Simulation summary

diamond cubic Si, Zn at a substitutional site paired with In at a substitutional site, charge 0, spin 1/2, about Cs symmetry, nucleus: Si with 3 Si at 2.33 to 2.37 Å and 1 Zn at 2.38 Å, with the most spin, mean of 2 alike; HSE06 hybrid DFT (remark: the cell is far too small for this state; the isotropic part lacks core polarization); smallest-magnitude principal value of the ²⁹Si hyperfine tensor -18.4 MHz; middle principal silicon-29 HFC value by magnitude -19.2 MHz; largest-magnitude principal value of the ²⁹Si hyperfine tensor -68.0 MHz
bare α-Al2O3 (0001) substrate, surface Al atom (bonded to 3 O, and to Cl of the adsorbate; 0.5 Å above the adsorbate-free surface's top heavy atom) beside the adsorbed product of the step HfCl4 → HfCl3* + Cl*, coverage = 0.73/nm2; HSE06 ΔSCF on r²SCAN+rVV10 geometries (remark: its lab check passed, but had no case like this; the product may have lower forms); ΔE_B(Al 2p3/2) relative to the substrate line -0.84 eV
CHNH2(ads) on Ru(0001); rev-vdW-DF2; q_ads (Bader) -0.29 e; change in work function due to adsorption of one adsorbate per 1.02 nm² -0.72 eV; highest harmonic vibrational frequency of the adsorbate 3368 cm⁻¹
gaseous InCl(NH2)2⁺, doublet, cation of: diamidochloroindium; ωB97X-D3(BJ); zero-point energy correction 1.360 eV; ω_min (harmonic) 99 cm⁻¹; harmonic wavenumber of the highest-frequency mode 3683 cm⁻¹
SrTiO3 (perovskite, 8 f.u. cell, 5 Ba in place of Sr), one quasi-random cell, stress-free, space group Cm, pseudocubic axes a ≤ b ≤ c, single domain at 0 K and fixed strain; DFT (PBEsol) (remark: the same calculation in r2SCAN+rVV10 missed its lab check; seems to include a switch that may be irreversible; the cell is polar, so this may be a frozen ferroelectric's response; omits the quantum motion that keeps real SrTiO3 non-polar); large-signal ε_r (E ∥ a, ±1 MV/cm) 271; P(1 MV/cm) − P(0) along a in the stiffer sense 6.09 μC cm⁻²; energy storage density at 1 MV/cm along the a axis, in the stiffer sense 2.76 J/cm³; polarization change ΔP along a under 1 MV/cm applied in the dielectrically softer sense 41.66 μC cm⁻²; capacitive energy density at an a-axis electric field of 1 MV/cm with the softer polarity 4.53 J/cm³
a free-standing (001) film of 6 cation layers cut from polar orthorhombic (Pca21) Hf0.5Zr0.5O2, polar axis c, Hf and Zr in alternate planes, 1×2 cell, with 2 × (OH⁻ added on the positive face and H⁺ added on the negative face), doped with 2 Y for Hf and 1 O vacancy per 53 Å² cell, dopants in the outermost cation layer at the polarization's negative face; r²SCAN on r²SCAN+rVV10 geometries (remark: not checked against measurements); solution energy with chemical potentials set by bixbyite-type Y2O3 and m-HfO2 -0.353 eV per Y
beta-Si3N4 in P63/m, vacancy of Si, charge -3, spin 1/2, about Cs symmetry, nucleus: N with 2 Si at 1.62 Å, 3.04 Å from the atom with the most spin, mean of 2 alike; PBEsol on HSE06 geometries; ¹⁴N isotropic hyperfine coupling constant 5.82 MHz; dipolar hyperfine coupling T of ¹⁴N (A∥ = A_iso + 2T) 2.06 MHz; ¹⁴N nuclear quadrupole coupling constant 0.75 MHz; net unpaired spin inside the atomic Voronoi polyhedron 0.043 electrons
α-cristobalite SiO2(101) with 4.9 single silanols per nm², C atom (in C4H9AlO; bonded to O and 2 C) of the adsorbed product of the step O-AlMe(OiPr)* + H → O-AlMe(OCMe2)* + H2 (earlier: AlMe2(OiPr) monomer binds at O-H and loses Me as CH4), coverage 0.61 per nm²; HSE06 ΔSCF on r²SCAN+rVV10 geometries (remark: not checked against measurements; the product may have lower forms; about the mean of a spin-split line); C 1s core-level shift (CLS) referenced to the C atom with H, O and 2 C neighbors in gas-phase Al(CH3)2(OiPr) -0.50 eV